Simulation summary

Q: What does AM05 give for intermetallic FePtNi [I4mm] (+0.8% biaxial strain parallel to (110))?
A: The N(E) within ~0.2 eV of E<sub>F</sub> is 0.820 states/eV per atom, the average Fermi velocity is 3.937 10⁵ m/s, the spin polarization around the Fermi energy is -50.45 % and the largest on-site spin moment is 2.872 μB.

Task: estimate the rMS-RPBEl result for intermetallic HfNb<sub>2</sub>Mo [P4/mmm] (+1.5% shear deformation between [001] and [100]).
Answer: N(E) within ~0.2 eV of E<sub>F</sub> 1.203 states/eV per atom, average Fermi velocity 4.236 10⁵ m/s, energy relative to the unstrained structure 0.435 meV/atom and shear stress σ<sub>s</sub> 0.527 GPa